DFT results

With DFT (PBE), we obtain for trigonal HfW2MoN4 (hafnium tungsten molybdenum nitride) in P-3m1, no. 164 (-1.5% biaxial strain in the (10-10) plane) a density of electronic states g(E) within roughly 0.2 eV on either side of the Fermi level of 0.357 states/eV per atom, an E_strained − E_unstrained of 10.58 meV atom⁻¹ and an average in-plane stress (σ_xx + σ_yy)/2 (tensile > 0) of -10.61 GPa.
Calculations on orthorhombic intermetallic HfVRe in Imma, no. 74 (-1% uniaxial strain along [100]) with optB88-vdW yield a density of electronic states g(E) within roughly 0.2 eV on either side of the Fermi level of 0.525 states/eV per atom.